Calculated properties

- Sr-La-Pd-Sn compound SrLaPd4Sn2 (P-6m2): DFT-r2SCAN calculated electronic band gap Eg with SOC included 0.00 eV
- ScZrSnC (P63mc): DFT-r2SCAN bare plasma frequency ωpl 3.64 eV, root mean square (RMS) electron velocity on the Fermi surface 6.17 ×10⁵ m/s, ρλ 23.4 ×10⁻¹⁶ Ω m², minimum plasma frequency 0.99 eV, ħω_p (max) 4.40 eV, ρλ along the most favorable axis 16.0 ×10⁻¹⁶ Ω m²
- barium mercury technetium fluoride BaHg2TcF8 (P-1): DFT-r2SCAN enthalpy of formation -2.51 eV per atom
- copper gold oxide CuAuO2 (C2/m): DFT-r2SCAN nearest-neighbour bond length d(Cu–O) 1.86 Å, nearest-neighbour bond length d(Au–O) 2.00 Å
- Sr2SF2 (P-3m1): DFT-r2SCAN E above hull 27 meV per atom, E_coh 5.16 eV per atom, mass per unit volume 3.94 g cm⁻³
- Ti-Nb-Mo compound TiNb6Mo3 (P2_1/m): DFT-r2SCAN number of electrons in occupied 3d states per Ti atom 2.8, titanium 3d band centre (filled states only, Fermi level at zero) -1.23 eV, number of electrons in occupied 4d states per Nb atom 4.2, niobium 4d band centre (filled states only, Fermi level at zero) -1.88 eV, number of electrons in occupied 4d states per Mo atom 5.3, molybdenum 4d band centre (filled states only, Fermi level at zero) -1.97 eV
- Sc3Pu(BO3)4 (C2): DFT-r2SCAN nearest-neighbour bond length d(B–O) 1.37 Å, nearest-neighbour bond length d(Sc–O) 2.06 Å, nearest-neighbour bond length d(Pu–O) 2.39 Å
- indium vanadium oxide In2V2O7 (Cm): r²SCAN+U electron mass 34° off the c-axis 0.92 mₑ, electron effective mass along [010] 2.4 mₑ, electron effective mass m* along a direction tilted 34° from the reciprocal axis a* 6.2 mₑ
- cesium potassium neptunium oxide CsK2NpO5 (Immm): DFT-HSE06 calculated smallest valence-to-conduction band separation at the same k-point 3.15 eV, calculated electronic band gap Eg with SOC included 2.57 eV, calculated minimum vertical band gap in the presence of SOC 2.73 eV
- actinium tin nitride Ac3SnN (Pm-3m): r²SCAN+rVV10 CIELAB lightness 75, CIE a* 3, b* value 0.00, C*ab 3
- V-phase Sc2AlSi2: DFT-r2SCAN V/N 17.3 Å3/atom
- rubidium dysprosium silver telluride RbDy2Ag3Te5 (Cmcm): r²SCAN+rVV10 (remark: 4f levels left out) calculated smallest valence-to-conduction band separation at the same k-point 1.33 eV, calculated electronic band gap Eg with SOC included 1.02 eV, calculated minimum vertical band gap in the presence of SOC 1.15 eV
- rock-salt CaTe (Fm-3m): r²SCAN+rVV10 density of states effective mass for electrons 0.95 mₑ, conduction band effective density of states Nc at room temperature 2.3e+19 cm⁻³, spacing of the two lowest CBs 2.13 eV, hole effective mass mh* 0.59 mₑ, hole density-of-states effective mass 1.1 mₑ, Nv at room temperature 3e+19 cm⁻³
- radium silver sulfide RaAg4S3 (Cmcm): DFT-r2SCAN E above hull 19 meV per atom, E_coh 3.40 eV per atom, mass per unit volume 6.88 g cm⁻³, ΔHf (incl. SOC) -0.669 eV per atom
- nickel plutonium fluoride NiPuF6 (R-3): r²SCAN+U shifted to the HSE06 gap n(E ⊥ c) at 589 nm 1.57, refractive index n in the crystallographic c direction at λ = 589 nm 1.62
- magnesium gallium aluminum oxide MgGaAlO4 (P4_122): DFT-r2SCAN number of electrons in occupied 4s states per Ga atom 0.5, band center ε_4s − E_VBM of occupied Ga states -5.17 eV, number of electrons in occupied 4p states per Ga atom 0.8, band center ε_4p − E_VBM of occupied Ga states -3.15 eV, number of electrons in occupied 3p states per Al atom 0.6, band center ε_3p − E_VBM of occupied Al states -3.15 eV